DFT results

r2SCAN meta-GGA run on La6Mg5Bi in Cmmm finished: C44 = 31.8 GPa, C55 = 35.0 GPa, C66 = 9.5 GPa
HSE06 hybrid DFT run on CoPuF6 in R-3 finished: theoretical bandgap energy = 2.48 eV
r2SCAN shifted to the HSE06 gap run on GdMo2SbO9 in C2/c finished: long-wavelength refractive index = 2.04, high-frequency relative permittivity = 4.16, n at 589 nm = 2.10, long-wavelength Δn = 0.032, 589 nm birefringence = 0.037, constringence = 24
r2SCAN meta-GGA run on ScHf3Zr2N6 in C2/m finished: optical dielectric constant (real part, 633 nm) = -13, Im(ε) at 633 nm = 2.8
r2SCAN meta-GGA run on Ba2IrCuGa6 in R-3m finished: CIELAB lightness = 80, a* (CIELAB colour) = -3, CIE 1976 b* coordinate = 2, CIELAB chroma C* = 3
r2SCAN+rVV10 run on CrS6F2 in C2/m finished: distance to the convex hull = 314 meV atom⁻¹, cohesive energy per atom = 3.38 eV per atom, calculated density = 2.81 g/cm^3
r2SCAN meta-GGA run on MgHfNi2 in P4/mmm finished: DOS at EF = 0.61 per eV per atom
r2SCAN shifted to the HSE06 gap run on LiAlSnO4 in Imma finished: long-wavelength refractive index = 1.77, high-frequency relative permittivity = 3.13, n at 589 nm = 1.79, long-wavelength Δn = 0.045, 589 nm birefringence = 0.047, constringence = 49